DFT results

| Compound | Symmetry | Case | Theory | Remark | Result |
|---|---|---|---|---|---|
| cubic In2O3 | - | P-for-In substitution (PIn), In(C2) site, q = +2, without phonon-carrier scattering, n_def = 1e20 cm⁻³ | HSE06 (partly with r²SCAN force constants) + T-matrix and Boltzmann transport | the same calculation in r2SCAN missed its lab check on dopants that give free carriers | LTC at room temperature with the defect modelled solely by its mass difference ΔM 12.3 W m-1 K-1 |
| a single Ru adatom on Cu(100) under 3% of biaxial tension | - | - | r²SCAN+rVV10 | not checked against measurements; the adatom is metastable, as it's lower once it enters or rearranges the surface | lowest hopping diffusion barrier 0.809 eV; barrier for replacement of a surface-layer atom by the adatom (exchange process) 0.481 eV |
| tin-doped 3C-SiC (F-43m) with [Sn_Si] = 7.6×10²⁰ cm⁻³ (1.56% of that sublattice) | - | periodic neutral impurities, r2SCAN lattice of the undoped host | r2SCAN meta-GGA | not checked against measurements | mean linear eigenstrain of the cell 0.248 %; dopant-induced linear strain normalized to dopant density 3.29 Å3; theoretical energy gap change attributable purely to doping-induced lattice strain 0.005 eV |
| InGaZnO4 quenched into the amorphous state at 270 K ps⁻¹ | - | O atom (bonded to 2 In and 1 Ga; to 3 In and 1 Ga without the defect; 2.30 Å from the defect) at an O vacancy (charge +2; the missing O was bonded to 2 In, 1 Ga and 1 Zn; nearest metals In at 2.3 Å, Zn at 2.5 Å, In at 3.0 Å, Ga at 3.3 Å and Ga at 3.4 Å) | LAK on r²SCAN geometries | such values missed their lab check; a learned potential made the glass; includes a lasting rearrangement of the glass | NQCC C_Q for ¹⁷O -4.13 MHz |
| splitting of a free AsH2(NCO) molecule into neutral AsH(NCO) and H fragments | - | - | r²SCAN-D4//ωB97X-D3(BJ) | not checked against measurements | bond cleavage energy at 0 K 2.83 eV |
| borophosphosilicate glass with three B and two P to 14 Si (modelled as Si28B6P4O75) | - | one CO molecule, at one cell's bottleneck, centred 1.85 Å from the nearest atom of the undisturbed glass, closest contact C to O 2.43 Å, at the transition state | r²SCAN+rVV10 | the glass is a bond-switching model; what the saddle joins is unconfirmed; the top is approximate, as no saddle converged | Bader charge q_mol of the molecule -0.05 e; molecular bond length 1.141 angstrom; maximum host-atom displacement 0.71 angstrom; energy cost of deforming the glass 0.68 eV |
| gas-phase reaction Hf(MeCp)2Me(OMe) + H2O → Hf(MeCp)Me(OH)(OMe) + MeCpH | - | - | PBE0-D3(BJ) | - | magnitude of the imaginary vibrational frequency at the first-order saddle point 969 1/cm; d_TS(O-H), breaking bond 1.312 angstrom; d_TS(Hf-C), breaking bond 3.770 angstrom; TS C-H bond distance (bond being made) 1.321 angstrom; TS Hf-O bond distance (bond being made) 2.107 angstrom |
| amorphous 2:1:2 indium-gallium-zinc oxide | - | O atom (neighbours Zn at 1.94 Å (which has 4 O), Ga at 1.96 Å (5 O), Zn at 2.03 Å (6 O), Zn at 2.07 Å (5 O)), melt-quench model no. 3, without defects | r2SCAN meta-GGA | not checked against measurements; a learned potential made the glass | initial-state O 1s binding energy relative to the average for oxygen in the defect-free film -0.15 eV |
| 4H-SiC | - | W in an interstitial position (W_i) | r²SCAN with HSE06 band edges | a lower state may be missing; spin-orbit coupling matters here, and is left out; less sure for a partly filled d or f shell; the host's gap may be too narrow | double donor level (2+/+) above E_v 1.37 eV; double donor level (2+/+) below E_c 1.77 eV; donor level (+/0) above E_v 2.03 eV; donor level (+/0) below E_c 1.11 eV |
| N-transfer step from adsorbed NHN to the Mo(111) surface, NHN* → NH* + N* | - | - | rev-vdW-DF2 | - | breaking N–N bond length in the transition state 1.70 angstrom; rigid-slab imaginary frequency at the first-order saddle point, given as a positive number 495 1/cm; net Bader charge of the adsorbate at the transition state -1.58 e; zero-point energy correction to the forward activation energy -0.05 eV |
| unimolecular dissociation pathway IrF3(OH)⁻ → OH⁻ + IrF3 in vacuum | - | - | ωB97M-V//ωB97X-D3(BJ) | not checked against measurements | ΔE of dissociation at 0 K 5.34 eV |
| RP-phase Sr4Ti3O10 | - | (001) film at +1% biaxial strain, space group Fmm2 | HSE06 on r²SCAN+rVV10 geometries | not checked against measurements | theoretical VBM–CBM gap 3.41 eV |
| Zr at the Cu/SiO2 coincidence phase boundary, (111) plane of Cu against the O-terminated (0001) plane of α-quartz SiO2 | - | A = 0.66 nm² per solute, coincidence lattice of 4:1 surface meshes, azimuthal rotation 0°, SiO2 strained by 2.8% and 2.8% | RPBE | not checked against measurements; an idealized interface, with no sites tried inside the SiO2 | segregation energy at the most stable site, relative to a substitutional site in bulk Cu (negative = favorable segregation) -3.90 eV |
| Ga-Zn-O in the amorphous phase (Ga:Zn at. ratio 5:1) | - | Ga atom (bonded to 4 O; 3.54 Å from the defect) at an O vacancy (charge +2; the missing O was bonded to 3 Ga; nearest metals Ga at 2.3 Å, Ga at 2.3 Å, Ga at 2.6 Å, Ga at 2.8 Å and Ga at 3.5 Å) | r2SCAN meta-GGA | not checked against measurements; a learned potential made the glass; without the cell's charged background, about 0.2 eV higher per unit of positive charge; with the core hole its sign may differ | initial-state Ga 1s binding energy relative to the average for gallium in the defect-free film -0.66 eV; initial-state gallium 1s core-electron binding energy minus that of the same atom without the defect -0.05 eV |
| amorphous 2:1:3 indium-gallium-zinc oxide | - | In atom (bonded to 6 O; 2.73 Å from the defect) at interstitial H (charge -1; as a hydroxyl; nearest metals Zn at 2.3 Å, Zn at 2.4 Å, Zn at 2.5 Å, In at 2.5 Å and Zn at 2.7 Å) | r2SCAN meta-GGA | such values missed their lab check, which had only other elements; a learned potential made the glass; it may ionize in a larger cell; metals trap two of the electrons, and in HSE06 such forms are almost never as stable as charge +1; includes a lasting rearrangement of the glass | C_Q (e²qQ/h) of ¹¹⁵In -126 MHz; electric field gradient asymmetry parameter 0.72 |
| wurtzite AlN alloyed with Gd at 8.33% of the cation sites | - | (0001) epitaxial film, +1% biaxial strain, alloy modeled by one Al44Gd4N48 SQS | DFT (PBEsol) | not checked against measurements | stiffened longitudinal acoustic velocity along c 9.13 km/s |
| BN | F-43m | Mg on B's site, in the growth that favours it most, with chemical potentials relative to the elements of -0.85 eV for Mg and -1.6 eV for B | r²SCAN with HSE06 band edges | not converged with the cell's size; not checked against measurements | energy of formation for net charge +1 with the electron chemical potential at the VBM 5.53 eV; energy of formation for net charge -1 with the electron chemical potential at the VBM 7.37 eV; formation energy with the Fermi level at midgap 4.47 eV |
| F/a-HfO2 at 6.7 F atoms nm⁻² | - | surface Hf atom (bonded to 6 O and F; 3.5 Å below the surface's top heavy atom; one of 2 alike) | r²SCAN ΔSCF on r²SCAN+rVV10 geometries | its lab check passed, but had no case like this; one small patch, and a learned potential made the glass; the surface is metastable, as it has a lower form; its calibration, in a metal, may not carry over; less sure for a transition metal in a compound | Hf 4f7/2 photoelectron peak position on a vacuum-referenced binding-energy scale calibrated with one experimental line 22.35 eV |
| W adatom on bare RuAl(110) | - | - | rev-vdW-DF2 | the same calculation in r2SCAN+rVV10 missed its lab check on metal adatoms | E_ad, free-atom reference (negative for exothermic adsorption) -6.853 eV |
| amorphous In-Ga-Zn oxide (In:Ga:Zn = 1:2:1) | - | Zn atom (bonded to 5 O at 1.90 to 2.49 Å), defect-free, quenched sample 1 | r2SCAN meta-GGA | such values missed their lab check; a learned potential made the glass | ⁶⁷Zn quadrupolar coupling constant C_Q -28.0 MHz; electric field gradient asymmetry parameter 0.74 |
| a-WO3 with 4.1 OH/nm² (W native oxide model) | - | reaction O-H* + Ru(PhEt)(Et-chd) → O-Ru(PhEt)(Et-chd·H)* (Ru(PhEt)(Et-chd) = (1-ethyl-1,4-cyclohexadiene)(ethylbenzene)ruthenium), lateral cell area: 1.46 nm² | ωB97M-V//r²SCAN+rVV10 | not checked against measurements; one patch of a glass that a learned potential made | E(adsorbed products) − E(separated reactants) -1.57 eV |
| bare Ru(0001) | - | reaction Ru(chd)(CO)3 → Ru(chd)(CO)3* (between the inhibitors; Ru(chd)(CO)3 = tricarbonyl(1,3-cyclohexadiene)ruthenium) at a full inhibitor layer of ethanol (bound by EtOH → C2H5O* + ½ H2; 5.7 per nm²), less one molecule per cell,, 1.57 nm² cell | optB88-vdW//r²SCAN+rVV10 | not checked against measurements; other bonds change too | E(adsorbed products) − E(separated reactants) -2.19 eV |
| I-adsorbed Al(110) (θ = 4.4 I/nm², initially adsorbate-free surface) | - | lateral cell area of 0.90 nm² | r²SCAN+rVV10 | this method missed its lab check on level shifts | WF 4.46 eV; ΔWF vs. unmodified surface 0.28 eV |
| Ti(O)H + H⁻ channel of DEA to gaseous Ti(O)H2 | - | - | r²SCAN-D4//ωB97X-D3(BJ) | not checked against measurements | thermodynamic threshold (T = 0 K) 2.07 eV |